Q: What does LAK ΔSCF on r²SCAN geometries give for an O atom (neighbours Ga at 1.88 Å (which has 4 O), Zn at 2.09 Å (4 O), In at 2.21 Å (5 O), Ga at 2.23 Å (5 O); 2.1 Å from the defect) at an O vacancy (charge +2; the missing O was bonded to 1 In and 2 Ga; nearest metals In at 2.0 Å, Ga at 2.3 Å, Ga at 2.5 Å, Ga at 3.5 Å and Ga at 3.7 Å) in In-Ga-Zn oxide (amorphous, 2:3:1 metal atomic ratio) (remark: not checked against measurements; a learned potential made the glass; includes a lasting rearrangement of the glass; without the cell's charged background, about 0.2 eV higher per unit of positive charge)?
A: The O 1s binding energy relative to the average for oxygen in the defect-free film is 1.21 eV.

Q: What does r²SCAN ΔSCF give for a Zn atom (neighbours O at 1.89, 2.02, 2.06 and 2.15 Å; nearest metal Ga at 2.80 Å; 2.44 Å from the defect) at interstitial H (charge +1; as a hydroxyl; nearest metals Zn at 2.4 Å, Zn at 2.5 Å, Zn at 2.5 Å, Ga at 3.0 Å and Zn at 3.0 Å) in amorphous GaZnO_x (Ga/Zn = 1/1) (remark: not checked against measurements; a learned potential made the glass; without the cell's charged background, about 0.2 eV higher per unit of positive charge)?
A: The Zn 2p binding energy relative to the average for zinc in the defect-free film is 0.57 eV.

Q: What does HSE06 on r²SCAN geometries give for an O atom (bonded to 1 In, 1 Ga and 1 Zn; 2.77 Å from the defect) at an O vacancy with one H 3.9 Å away (charge -1; as H on metal; the missing O was bonded to 1 Ga and 3 Zn; the metals nearest to the vacant site are Ga at 1.6 Å, Zn at 1.6 Å, Ga at 2.0 Å, Ga at 3.2 Å and Ga at 3.3 Å) in In-Ga-Zn oxide (amorphous, 1:3:2 metal atomic ratio) (remark: such values missed their lab check; a learned potential made the glass; it may ionize in a larger cell; metals trap two of the electrons, and in HSE06 such forms are almost never as stable as charge +1)?
A: The C_Q (e²qQ/h) of ¹⁷O is 4.24 MHz.

Task: estimate the PBEsol on HSE06 geometries result for a defect pair of O-site Cl and an O vacancy (ClO–VO) in monoclinic zirconia (P2<sub>1</sub>/c) (charge 0, spin 1/2, on the O site with 3 Zr at a mean 2.09 Å and the O site with 3 Zr at a mean 2.09 Å, about C1 symmetry, nucleus: Zr with 5 O at 2.11 to 2.34 Å and 1 Cl at 2.42 Å, with the most spin) (remark: not checked against measurements).
Answer: ⁹¹Zr nuclear quadrupole coupling constant (NQCC) -37.4 MHz